Computed values

zinc-blende gallium phosphide, interstitial O atom, neutral, defect concentration 1 × 10²⁰ cm⁻³
functional: PBEsol (partly with r2SCAN force constants) + T-matrix and Boltzmann transport
remark: the same calculation in r2SCAN missed its lab check; rough, as an atom is too loosely held to be harmonic
average phonon-defect scattering rate at 0.5 THz due to force-constant changes only: 0.028 ns⁻¹
average phonon-defect scattering rate at 1 THz due to force-constant changes only: 8.4 ns⁻¹
average phonon-defect scattering rate at 1.5 THz due to force-constant changes only: 2.3 ns⁻¹
average phonon-defect scattering rate at 2 THz due to force-constant changes only: 11 ns⁻¹
average phonon-defect scattering rate at 3 THz due to force-constant changes only: 39 ns⁻¹

β-silicon nitride, substitutional Fe impurity at the Si site, q = -1, S = 5/2, without phonon–carrier scattering, n_def = 1×10²⁰ cm⁻³
functional: HSE06 (partly with r2SCAN force constants) + T-matrix and Boltzmann transport
remark: the same calculation in r2SCAN missed its lab check on dopants that give free carriers; the defect's scattering is probably a little low; leaves out scattering by the defect's spin or reorientation; this method makes the pure crystal's conductivity far too high
average phonon-defect scattering rate at 2 THz due to force-constant changes only: 0.42 ns⁻¹
average phonon-defect scattering rate at 3 THz due to force-constant changes only: 5.1 ns⁻¹
average phonon-defect scattering rate at 4 THz due to force-constant changes only: 8.5 ns⁻¹
average phonon-defect scattering rate at 6 THz due to force-constant changes only: 68 ns⁻¹
average phonon-defect scattering rate at 8 THz due to force-constant changes only: 130 ns⁻¹
average phonon-defect scattering rate at 12 THz due to force-constant changes only: 97 ns⁻¹

zinc-blende GeSi [F-43m], substitutional Bi impurity at the Si site, modeled as ordered, q = +1 defects at 1E20/cm³, no phonon scattering by electrons or holes
functional: HSE06 (partly with r2SCAN force constants) + T-matrix and Boltzmann transport
remark: the same calculation in r2SCAN missed its lab check on dopants that give free carriers; from a small supercell, whose images affect the defect strongly; the real, disordered material conducts heat much less well
average phonon-defect scattering rate at 0.5 THz due to force-constant changes only: 0.0021 ns⁻¹
average phonon-defect scattering rate at 1 THz due to force-constant changes only: 0.039 ns⁻¹
average phonon-defect scattering rate at 1.5 THz due to force-constant changes only: 0.29 ns⁻¹
average phonon-defect scattering rate at 2 THz due to force-constant changes only: 2.1 ns⁻¹
average phonon-defect scattering rate at 3 THz due to force-constant changes only: 55 ns⁻¹
average phonon-defect scattering rate at 4 THz due to force-constant changes only: 25 ns⁻¹

wurtzite AlN [P63mc], Li on Al's site, charge -2, no free-carrier scattering, 1e20 defects/cm³
functional: HSE06 (partly with r2SCAN force constants) + T-matrix and Boltzmann transport
remark: the same calculation in r2SCAN missed its lab check on dopants that give free carriers; the defect's scattering is probably a little low
average phonon-defect scattering rate at 2 THz due to force-constant changes only: 0.27 ns⁻¹
average phonon-defect scattering rate at 3 THz due to force-constant changes only: 1.5 ns⁻¹
average phonon-defect scattering rate at 4 THz due to force-constant changes only: 5.3 ns⁻¹
average phonon-defect scattering rate at 6 THz due to force-constant changes only: 110 ns⁻¹
average phonon-defect scattering rate at 8 THz due to force-constant changes only: 130 ns⁻¹
average phonon-defect scattering rate at 12 THz due to force-constant changes only: 150 ns⁻¹

carbon [Fd-3m], interstitial Fe atom, charge state 0, 2 unpaired spins, defect concentration 1e20 cm⁻³
functional: HSE06 (partly with r2SCAN force constants) + T-matrix and Boltzmann transport
remark: the same calculation in r2SCAN missed its lab check; leaves out scattering by the defect's spin or reorientation; from a small supercell, whose images affect the defect strongly
average phonon-defect scattering rate at 4 THz due to force-constant changes only: 2.8 ns⁻¹
average phonon-defect scattering rate at 6 THz due to force-constant changes only: 22 ns⁻¹
average phonon-defect scattering rate at 8 THz due to force-constant changes only: 120 ns⁻¹
average phonon-defect scattering rate at 12 THz due to force-constant changes only: 220 ns⁻¹
average phonon-defect scattering rate at 16 THz due to force-constant changes only: 200 ns⁻¹
average phonon-defect scattering rate at 24 THz due to force-constant changes only: 190 ns⁻¹

β-Ga2O3 [C2/m], In on Ga's site, octahedral Ga site, neutral, 1e20 defects/cm³
functional: HSE06 (partly with r2SCAN force constants) + T-matrix and Boltzmann transport
remark: the same calculation in r2SCAN missed its lab check
average phonon-defect scattering rate at 1.5 THz due to force-constant changes only: 0.36 ns⁻¹
average phonon-defect scattering rate at 2 THz due to force-constant changes only: 1.4 ns⁻¹
average phonon-defect scattering rate at 3 THz due to force-constant changes only: 6.5 ns⁻¹
average phonon-defect scattering rate at 4 THz due to force-constant changes only: 22 ns⁻¹
average phonon-defect scattering rate at 6 THz due to force-constant changes only: 19 ns⁻¹

ZnInGaO4 [R3m], As on Zn's site, ordered model, charge +1, no free-carrier scattering, 1e20 defects/cm³
functional: PBEsol (partly with r2SCAN force constants) + T-matrix and Boltzmann transport
remark: the same calculation in r2SCAN missed its lab check on dopants that give free carriers; the defect's scattering is probably a little low; the real, disordered material conducts heat much less well; rough, as it relaxed to another structure than r2SCAN's; that move may be an artifact of one k-point
average phonon-defect scattering rate at 0.5 THz due to force-constant changes only: 0.21 ns⁻¹
average phonon-defect scattering rate at 1 THz due to force-constant changes only: 5.3 ns⁻¹
average phonon-defect scattering rate at 1.5 THz due to force-constant changes only: 100 ns⁻¹
average phonon-defect scattering rate at 2 THz due to force-constant changes only: 170 ns⁻¹
average phonon-defect scattering rate at 3 THz due to force-constant changes only: 66 ns⁻¹
average phonon-defect scattering rate at 4 THz due to force-constant changes only: 53 ns⁻¹

monoclinic hafnia [P21/c], substitutional N impurity at the O site, 3-fold O site, q = -1, 1e20 cm⁻³ defects, no phonon-carrier scattering
functional: PBEsol (partly with r2SCAN force constants) + T-matrix and Boltzmann transport
remark: the same calculation in r2SCAN missed its lab check on dopants that give free carriers; the defect's scattering is probably a little low; the host's anharmonic force constants fit less well than usual
average phonon-defect scattering rate at 1.5 THz due to force-constant changes only: 0.24 ns⁻¹
average phonon-defect scattering rate at 2 THz due to force-constant changes only: 0.95 ns⁻¹
average phonon-defect scattering rate at 3 THz due to force-constant changes only: 11 ns⁻¹
average phonon-defect scattering rate at 4 THz due to force-constant changes only: 15 ns⁻¹
average phonon-defect scattering rate at 6 THz due to force-constant changes only: 14 ns⁻¹
average phonon-defect scattering rate at 8 THz due to force-constant changes only: 23 ns⁻¹

wurtzite ZnO [P63mc], La on Zn's site, charge +1, no free-carrier scattering, 1e20 defects/cm³
functional: PBEsol (partly with r2SCAN force constants) + T-matrix and Boltzmann transport
remark: the same calculation in r2SCAN missed its lab check on dopants that give free carriers; the defect's scattering is probably a little low
average phonon-defect scattering rate at 1.5 THz due to force-constant changes only: 27 ns⁻¹
average phonon-defect scattering rate at 2 THz due to force-constant changes only: 100 ns⁻¹
average phonon-defect scattering rate at 3 THz due to force-constant changes only: 52 ns⁻¹
average phonon-defect scattering rate at 4 THz due to force-constant changes only: 27 ns⁻¹

zinc-blende gallium arsenide [F-43m], substitutional O impurity at the As site, defect charge -1, O in a relaxed off-site position, scattering by free carriers excluded, 1e20 defects per cm³
functional: PBEsol (partly with r2SCAN force constants) + T-matrix and Boltzmann transport
remark: the same calculation in r2SCAN missed its lab check on dopants that give free carriers; the defect's scattering is probably a little low; from a small supercell, whose images affect the defect strongly; rough, as an atom is too loosely held to be harmonic
average phonon-defect scattering rate at 0.5 THz due to force-constant changes only: 68 ns⁻¹
average phonon-defect scattering rate at 1 THz due to force-constant changes only: 22 ns⁻¹
average phonon-defect scattering rate at 1.5 THz due to force-constant changes only: 36 ns⁻¹
average phonon-defect scattering rate at 2 THz due to force-constant changes only: 68 ns⁻¹
average phonon-defect scattering rate at 3 THz due to force-constant changes only: 85 ns⁻¹
average phonon-defect scattering rate at 4 THz due to force-constant changes only: 120 ns⁻¹

zinc-blende aluminum arsenide, substitutional P impurity at the Al site, neutral, defect concentration 1 × 10²⁰ cm⁻³
functional: r2SCAN + T-matrix and Boltzmann transport
remark: this method missed its lab check
average phonon-defect scattering rate at 0.5 THz due to force-constant changes only: 0.24 ns⁻¹
average phonon-defect scattering rate at 1 THz due to force-constant changes only: 5.4 ns⁻¹
average phonon-defect scattering rate at 1.5 THz due to force-constant changes only: 66 ns⁻¹
average phonon-defect scattering rate at 2 THz due to force-constant changes only: 240 ns⁻¹
average phonon-defect scattering rate at 3 THz due to force-constant changes only: 69 ns⁻¹
average phonon-defect scattering rate at 4 THz due to force-constant changes only: 52 ns⁻¹

3C-silicon carbide, substitutional Ge impurity at the C site, q = +2, S = 2/2, without phonon–carrier scattering, n_def = 1×10²⁰ cm⁻³
functional: r2SCAN + T-matrix and Boltzmann transport
remark: this method missed its lab check on dopants that give free carriers; the defect's scattering is probably a little low; leaves out scattering by the defect's spin or reorientation; rough, as its electronic state depends on the k-points
average phonon-defect scattering rate at 2 THz due to force-constant changes only: 0.30 ns⁻¹
average phonon-defect scattering rate at 3 THz due to force-constant changes only: 1.7 ns⁻¹
average phonon-defect scattering rate at 4 THz due to force-constant changes only: 6.6 ns⁻¹
average phonon-defect scattering rate at 6 THz due to force-constant changes only: 65 ns⁻¹
average phonon-defect scattering rate at 8 THz due to force-constant changes only: 240 ns⁻¹
average phonon-defect scattering rate at 12 THz due to force-constant changes only: 110 ns⁻¹

zinc-blende InP [F-43m], interstitial Si, charge +2, no free-carrier scattering, 1e20 defects/cm³
functional: HSE06 (partly with r2SCAN force constants) + T-matrix and Boltzmann transport
remark: the same calculation in r2SCAN missed its lab check on dopants that give free carriers; the defect's scattering is probably a little low
average phonon-defect scattering rate at 0.5 THz due to force-constant changes only: 0.0061 ns⁻¹
average phonon-defect scattering rate at 1 THz due to force-constant changes only: 0.46 ns⁻¹
average phonon-defect scattering rate at 1.5 THz due to force-constant changes only: 11 ns⁻¹
average phonon-defect scattering rate at 2 THz due to force-constant changes only: 62 ns⁻¹
average phonon-defect scattering rate at 3 THz due to force-constant changes only: 110 ns⁻¹

wurtzite beryllium oxide [P63mc], substitutional H impurity at the O site, defect charge -1, off-center H resembling an interstitial next to a vacancy, scattering by free carriers excluded, 1e20 defects per cm³
functional: r2SCAN + T-matrix and Boltzmann transport
remark: this method missed its lab check on dopants that give free carriers; the defect's scattering is probably a little low
average phonon-defect scattering rate at 3 THz due to force-constant changes only: 2.4 ns⁻¹
average phonon-defect scattering rate at 4 THz due to force-constant changes only: 11 ns⁻¹
average phonon-defect scattering rate at 6 THz due to force-constant changes only: 120 ns⁻¹
average phonon-defect scattering rate at 8 THz due to force-constant changes only: 200 ns⁻¹
average phonon-defect scattering rate at 12 THz due to force-constant changes only: 140 ns⁻¹
average phonon-defect scattering rate at 16 THz due to force-constant changes only: 150 ns⁻¹

α-aluminum oxide, interstitial H atom, defect charge -1, concentration 1e20 cm⁻³, carrier-phonon scattering not included
functional: HSE06 (partly with r2SCAN force constants) + T-matrix and Boltzmann transport
remark: the same calculation in r2SCAN missed its lab check on dopants that give free carriers; the defect's scattering is probably a little low
average phonon-defect scattering rate at 2 THz due to force-constant changes only: 0.77 ns⁻¹
average phonon-defect scattering rate at 3 THz due to force-constant changes only: 4.0 ns⁻¹
average phonon-defect scattering rate at 4 THz due to force-constant changes only: 13 ns⁻¹
average phonon-defect scattering rate at 6 THz due to force-constant changes only: 120 ns⁻¹
average phonon-defect scattering rate at 8 THz due to force-constant changes only: 120 ns⁻¹
average phonon-defect scattering rate at 12 THz due to force-constant changes only: 140 ns⁻¹

zinc-blende aluminum phosphide [F-43m], substitutional O impurity at the P site, defect charge -1, O in a relaxed off-site position, scattering by free carriers excluded, 1e20 defects per cm³
functional: HSE06 (partly with r2SCAN force constants) + T-matrix and Boltzmann transport
remark: the same calculation in r2SCAN missed its lab check on dopants that give free carriers; the defect's scattering is probably a little low
average phonon-defect scattering rate at 1 THz due to force-constant changes only: 0.25 ns⁻¹
average phonon-defect scattering rate at 1.5 THz due to force-constant changes only: 1.5 ns⁻¹
average phonon-defect scattering rate at 2 THz due to force-constant changes only: 6.3 ns⁻¹
average phonon-defect scattering rate at 3 THz due to force-constant changes only: 80 ns⁻¹
average phonon-defect scattering rate at 4 THz due to force-constant changes only: 110 ns⁻¹
average phonon-defect scattering rate at 6 THz due to force-constant changes only: 150 ns⁻¹

cubic BAs [F-43m], Sb on B's site, charge +1, 1 unpaired electron, no free-carrier scattering, 1e20 defects/cm³
functional: PBEsol (partly with r2SCAN force constants) + T-matrix and Boltzmann transport
remark: the same calculation in r2SCAN missed its lab check on dopants that give free carriers; leaves out scattering by the defect's spin or reorientation; from a small supercell, whose images affect the defect strongly
average phonon-defect scattering rate at 1.5 THz due to force-constant changes only: 2.9 ns⁻¹
average phonon-defect scattering rate at 2 THz due to force-constant changes only: 34 ns⁻¹
average phonon-defect scattering rate at 3 THz due to force-constant changes only: 54 ns⁻¹
average phonon-defect scattering rate at 4 THz due to force-constant changes only: 69 ns⁻¹
average phonon-defect scattering rate at 6 THz due to force-constant changes only: 57 ns⁻¹
average phonon-defect scattering rate at 8 THz due to force-constant changes only: 45 ns⁻¹

rock-salt magnesium oxide, interstitial Fe atom, q = +2, S = 4/2, without phonon–carrier scattering, n_def = 1×10²⁰ cm⁻³
functional: HSE06 (partly with r2SCAN force constants) + T-matrix and Boltzmann transport
remark: the same calculation in r2SCAN missed its lab check on dopants that give free carriers; the defect's scattering is probably a little low; leaves out scattering by the defect's spin or reorientation
average phonon-defect scattering rate at 2 THz due to force-constant changes only: 300 ns⁻¹
average phonon-defect scattering rate at 3 THz due to force-constant changes only: 400 ns⁻¹
average phonon-defect scattering rate at 4 THz due to force-constant changes only: 260 ns⁻¹
average phonon-defect scattering rate at 6 THz due to force-constant changes only: 270 ns⁻¹
average phonon-defect scattering rate at 8 THz due to force-constant changes only: 240 ns⁻¹
average phonon-defect scattering rate at 12 THz due to force-constant changes only: 300 ns⁻¹

germanium-I, Mg substitutional, defect charge -2, concentration 1e20 cm⁻³, carrier-phonon scattering not included
functional: HSE06 (partly with r2SCAN force constants) + T-matrix and Boltzmann transport
remark: the same calculation in r2SCAN missed its lab check on dopants that give free carriers
average phonon-defect scattering rate at 0.5 THz due to force-constant changes only: 0.086 ns⁻¹
average phonon-defect scattering rate at 1 THz due to force-constant changes only: 1.8 ns⁻¹
average phonon-defect scattering rate at 1.5 THz due to force-constant changes only: 23 ns⁻¹
average phonon-defect scattering rate at 2 THz due to force-constant changes only: 170 ns⁻¹
average phonon-defect scattering rate at 3 THz due to force-constant changes only: 68 ns⁻¹
average phonon-defect scattering rate at 4 THz due to force-constant changes only: 14 ns⁻¹

zinc-blende boron phosphide, substitutional Sb impurity at the B site, neutral, defect concentration 1 × 10²⁰ cm⁻³
functional: PBEsol (partly with r2SCAN force constants) + T-matrix and Boltzmann transport
remark: the same calculation in r2SCAN missed its lab check; rough, as its electronic state depends on the k-points
average phonon-defect scattering rate at 1.5 THz due to force-constant changes only: 0.29 ns⁻¹
average phonon-defect scattering rate at 2 THz due to force-constant changes only: 1.1 ns⁻¹
average phonon-defect scattering rate at 3 THz due to force-constant changes only: 23 ns⁻¹
average phonon-defect scattering rate at 4 THz due to force-constant changes only: 130 ns⁻¹
average phonon-defect scattering rate at 6 THz due to force-constant changes only: 73 ns⁻¹
average phonon-defect scattering rate at 8 THz due to force-constant changes only: 110 ns⁻¹

diamond cubic silicon, Ga substitutional, defect charge -1, concentration 1e20 cm⁻³, carrier-phonon scattering not included
functional: PBEsol (partly with r2SCAN force constants) + T-matrix and Boltzmann transport
remark: the same calculation in r2SCAN missed its lab check on dopants that give free carriers
average phonon-defect scattering rate at 1 THz due to force-constant changes only: 0.011 ns⁻¹
average phonon-defect scattering rate at 1.5 THz due to force-constant changes only: 0.056 ns⁻¹
average phonon-defect scattering rate at 2 THz due to force-constant changes only: 0.21 ns⁻¹
average phonon-defect scattering rate at 3 THz due to force-constant changes only: 8.2 ns⁻¹
average phonon-defect scattering rate at 4 THz due to force-constant changes only: 40 ns⁻¹
average phonon-defect scattering rate at 6 THz due to force-constant changes only: 27 ns⁻¹

wurtzite gallium nitride [P63mc], substitutional Se impurity at the N site, defect charge +1, concentration 1e20 cm⁻³, carrier-phonon scattering not included
functional: r2SCAN + T-matrix and Boltzmann transport
remark: this method missed its lab check on dopants that give free carriers; the defect's scattering is probably a little low
average phonon-defect scattering rate at 1 THz due to force-constant changes only: 0.024 ns⁻¹
average phonon-defect scattering rate at 1.5 THz due to force-constant changes only: 0.14 ns⁻¹
average phonon-defect scattering rate at 2 THz due to force-constant changes only: 0.57 ns⁻¹
average phonon-defect scattering rate at 3 THz due to force-constant changes only: 6.7 ns⁻¹
average phonon-defect scattering rate at 4 THz due to force-constant changes only: 78 ns⁻¹
average phonon-defect scattering rate at 6 THz due to force-constant changes only: 49 ns⁻¹

bixbyite In2O3 [Ia-3], interstitial Zn, charge +2, no free-carrier scattering, 1e20 defects/cm³
functional: HSE06 (partly with r2SCAN force constants) + T-matrix and Boltzmann transport
remark: the same calculation in r2SCAN missed its lab check on dopants that give free carriers; the defect's scattering is probably a little low
average phonon-defect scattering rate at 0.5 THz due to force-constant changes only: 0.13 ns⁻¹
average phonon-defect scattering rate at 1 THz due to force-constant changes only: 2.6 ns⁻¹
average phonon-defect scattering rate at 1.5 THz due to force-constant changes only: 19 ns⁻¹
average phonon-defect scattering rate at 2 THz due to force-constant changes only: 81 ns⁻¹
average phonon-defect scattering rate at 3 THz due to force-constant changes only: 130 ns⁻¹
average phonon-defect scattering rate at 4 THz due to force-constant changes only: 120 ns⁻¹

zinc-blende indium arsenide [F-43m], substitutional F impurity at the As site, 1×10²⁰ cm⁻³ neutral defects, fluorine relaxed off-site into a vacancy–interstitial-like configuration
functional: HSE06 (partly with r2SCAN force constants) + T-matrix and Boltzmann transport
remark: the same calculation in r2SCAN missed its lab check; rough, as a distortion around the defect is nearly unstable
average phonon-defect scattering rate at 0.5 THz due to force-constant changes only: 0.50 ns⁻¹
average phonon-defect scattering rate at 1 THz due to force-constant changes only: 45 ns⁻¹
average phonon-defect scattering rate at 1.5 THz due to force-constant changes only: 64 ns⁻¹
average phonon-defect scattering rate at 2 THz due to force-constant changes only: 84 ns⁻¹

zinc-blende gallium antimonide [F-43m], substitutional Si impurity at the Ga site, defect charge +1, concentration 1e20 cm⁻³, carrier-phonon scattering not included
functional: PBEsol (partly with r2SCAN force constants) + T-matrix and Boltzmann transport
remark: the same calculation in r2SCAN missed its lab check on dopants that give free carriers; the defect's scattering is probably a little low; the host's gap nearly or wholly closes in this functional
average phonon-defect scattering rate at 0.5 THz due to force-constant changes only: 0.0044 ns⁻¹
average phonon-defect scattering rate at 1 THz due to force-constant changes only: 0.15 ns⁻¹
average phonon-defect scattering rate at 1.5 THz due to force-constant changes only: 8.4 ns⁻¹
average phonon-defect scattering rate at 2 THz due to force-constant changes only: 12 ns⁻¹
average phonon-defect scattering rate at 3 THz due to force-constant changes only: 0.99 ns⁻¹